DFT-r2SCAN gives Sr2Pd4AlGe3 (P-4m2) a bulk modulus of 92 GPa.
r2SCAN+rVV10 predicts that C4H8B8N2 (C2/c, No. 15) has a bulk modulus of 10 GPa.
DFT-r2SCAN predicts that Ir2RhNi (I-4m2, No. 119) has a bulk modulus of 303 GPa.
DFT-r2SCAN gives AgAu4 (C2/m) a bulk modulus of 143 GPa.
DFT-r2SCAN predicts that Cr4CoTe8 (P-3m1, No. 164) has a bulk modulus of 43 GPa.
DFT-r2SCAN predicts that Zr4AlGeC2 (P-6m2) has a bulk modulus of 141 GPa.
r2SCAN+rVV10 predicts that CuLaBaTe2Se (Cmcm, No. 63) has a bulk modulus of 44 GPa.
DFT-r2SCAN predicts that PtRhW2 (P4/mmm, No. 123) has a bulk modulus of 320 GPa.
DFT-r2SCAN gives Ga2Pt2Pd (R-3m, No. 166) a bulk modulus of 180 GPa.
r2SCAN+U predicts that GaMn2MgO6 (P1, No. 1) has a bulk modulus of 198 GPa.
DFT-r2SCAN predicts that samarium formate (R3m, No. 160) has a bulk modulus of 88 GPa.
DFT-r2SCAN gives AlCu2Pd6 (Fmmm, No. 69) a bulk modulus of 175 GPa.
r2SCAN+rVV10 gives Cu2Ba3K2Sb2S10 (C2/m, No. 12) a bulk modulus of 35 GPa.
DFT-r2SCAN predicts that LiCu2Si (Fm-3m) has a bulk modulus of 117 GPa.
r2SCAN+U gives Re3CoLa5O16 (P-1, No. 2) a bulk modulus of 152 GPa.
DFT-r2SCAN predicts that Ga2PtIrBa (P4/nmm, No. 129) has a bulk modulus of 93 GPa.
DFT-r2SCAN predicts that MgCa3O4 (P4/mmm, No. 123) has a bulk modulus of 122 GPa.
r2SCAN+rVV10 gives CuPd2Ba6 (C2/m, No. 12) a bulk modulus of 13 GPa.
DFT-r2SCAN gives Al4PtIrCa2 (Amm2, No. 38) a bulk modulus of 64 GPa.
r2SCAN+rVV10 gives SnPd4Sb12 (Im-3, No. 204) a bulk modulus of 82 GPa.
DFT-r2SCAN predicts that copper tungstate (P21/c, No. 14) has a bulk modulus of 190 GPa. As measured, CuWO4 (P-1) has a bulk modulus of 139 GPa.
DFT-r2SCAN gives KC2O2N5 (P-1, No. 2) a bulk modulus of 18 GPa.
DFT-r2SCAN gives gallosilicate bromide sodalite (Ga3Na4Si3O12Br) a bulk modulus of 60 GPa.
DFT-r2SCAN gives CrCuCaS3 (P21/m, No. 11) a bulk modulus of 71 GPa.